Simulation summary

When FeB-type TiSi (space group Pnma) (+1.5% shear strain between [010] and [001]) is calculated with PBEsol+DMFT, the max. long-lived d moment (PM state) is 0.067 μB, the max. d-shell μ_inst is 1.638 μB and the quasiparticle mass enhancement is 1.138.